Calculated properties

- rhombohedral C$_{2}$MoZr in R$\bar{3}$m: SCAN DOS near E$_{F}$ (about ±0.2 eV) 0.300 states/eV per atom, avg. Fermi velocity v$_{F}$ 5.264 10⁵ m/s
- rhombohedral CoNi$_{2}$Ru in R$\bar{3}$m: PBE DOS near E$_{F}$ (about ±0.2 eV) 1.342 states/eV per atom, avg. Fermi velocity v$_{F}$ 2.905 10⁵ m/s, spin polarisation near the Fermi level -32.54 %, max. atomic spin moment m$_{s}$ 1.735 μB
- trigonal CdP$_{2}$Sn in P3m1, +1% uniaxial strain along [11-20]: PBE DOS near E$_{F}$ (about ±0.2 eV) 0.134 states/eV per atom, E$_{strained}$ − E$_{unstrained}$ 0.506 meV/atom, axial stress under uniaxial loading (tensile positive) 0.565 GPa
- NbMoN2 in R-3m: PBE DOS near E$_{F}$ (about ±0.2 eV) 0.639 states/eV per atom, avg. Fermi velocity v$_{F}$ 5.617 10⁵ m/s
- cubic CoMo$_{2}$ in Fm$\bar{3}$m, at 4.5 GPa: LDA DOS near E$_{F}$ (about ±0.2 eV) 1.196 states/eV per atom
- rhombohedral C$_{3}$Si$_{2}$ in R3m, at 1.5 GPa: rev-vdW-DF2 DOS near E$_{F}$ (about ±0.2 eV) 0.175 states/eV per atom
- hexagonal B$_{2}$Mg in P6/mmm, on the lattice of HoB2: PBE+U DOS near E$_{F}$ (about ±0.2 eV) 0.266 states/eV per atom, avg. Fermi velocity v$_{F}$ 7.782 10⁵ m/s
- AgAu2Sn in Pmm2: LAK DOS near E$_{F}$ (about ±0.2 eV) 0.253 states/eV per atom